DFT results

With GW (G₀W₀@PBE), we obtain for rhombohedral GaScO3 (R3c) (uniaxial strain ε = -3% along [0001]) a theoretical band gap of 5.66 eV. Calculations on tetragonal PbZnS2 (P4/nmm) (under 2 GPa pressure) with DFT (LDA) yield a theoretical band gap of 0.00 eV. With DFT-PBEsol, we obtain for tetragonal AgRbO (I4/mmm) (in the CsAgO lattice) a theoretical band gap of 1.38 eV. With GW (G₀W₀@PBE), we obtain for AlIn3As4 (P-43m) (+4.5% shear strain between [110] and [001]) (remark: doubtful: the step to a band edge, which was taken from another method's bands, may not hold here) a theoretical band gap of 0.00 eV. Calculations on rhombohedral BiLi7O6 (R3) with LAK yield a theoretical band gap of 2.81 eV. With MS2, we obtain for hexagonal TiWP2I2 (P-6m2) a theoretical band gap of 0.00 eV. Calculations on SnGe2Se3 (P-3m1) with DFT-HSE06 (remark: doubtful: the step to a band edge, which was taken from another method's bands, may not hold here) yield a theoretical band gap of 0.00 eV. With DFT-PBE, we obtain for trigonal MoZrN2 (P-3m1) (under biaxial strain of -4.5% in the (0001) plane, other dimensions fixed) a theoretical band gap of 0.00 eV. Calculations on orthorhombic molybdenum digermanide (uniaxial strain ε = +3% along [001]) with r²SCAN+rVV10 yield a theoretical band gap of 0.00 eV. When unstrained MoGe2 (phase not stated) is measured, the band gap is 0 eV (metallic, no gap). With GW (G₀W₀@PBE), we obtain for cubic hafnium oxide a theoretical band gap of 5.37 eV. Experiment gives HfO2 (monoclinic, P21/c) a band gap of 5.8 eV. Calculations on rock-salt YbS (Fm-3m) with DFT-r2SCAN yield a theoretical band gap of 0.00 eV. Experiment gives it a band gap of 1.0 eV (approximate value). With DFT-HSE06, we obtain for HfTiO4 (P-4m2) (at 9 GPa) a theoretical band gap of 3.95 eV. In the lab, HfTiO4 (orthorhombic, Pbcn) shows an optical gap of 3.42 eV (film, annealed, indirect allowed transition, XPS Hf:Ti 0.38:0.62, optical absorption). With DFT-PBE, we obtain for monoclinic Na2K2H4SeS3 (Cm) a theoretical band gap of 2.76 eV. With GW (G₀W₀@PBE), we obtain for wurtzite aluminum nitride (P63mc) (under biaxial strain of +1.5% in the (0001) plane, other dimensions fixed) a theoretical band gap of 5.65 eV. In experiments on unstrained AlN (2H, P63mc), the band gap is 6.2 eV (300 K). With GLLB-SC, we obtain for kalsilite (KAlSiO4) (P63) (-1% biaxial strain in the (0001) plane) a theoretical band gap of 8.73 eV. With r²SCAN+rVV10, we obtain for monoclinic V2TiWS8 (C2/m) a theoretical band gap of 0.00 eV. Calculations on tetragonal LaTaO4 (lanthanum tantalate) (P-4m2) with rSCAN yield a theoretical band gap of 2.39 eV. Calculations on SnSi2O6 (C2) (-2% uniaxial strain along [001]) with rev-vdW-DF2 yield a theoretical band gap of 3.22 eV. With DFT-PBE, we obtain for rhombohedral NbKSe3 (R3m) a theoretical band gap of 0.00 eV. With LAK, we obtain for Sc2Ge2Te5 (P-3m1) a theoretical band gap of 0.58 eV. With DFT-r2SCAN, we obtain for TiSi2GeO8 (P-1) (on the lattice of SnSi2GeO8) a theoretical band gap of 2.04 eV. Calculations on orthorhombic Al2AuInP4 (Pmm2) with DFT-PBEsol yield a theoretical band gap of 0.00 eV. Calculations on HfZr3O8 (C222) (+2.25% biaxial strain in the (001) plane) with DFT-HSE06 yield a theoretical band gap of 5.59 eV. With B3LYP, we obtain for orthorhombic WSeTe (Pnma) a theoretical band gap of 1.91 eV.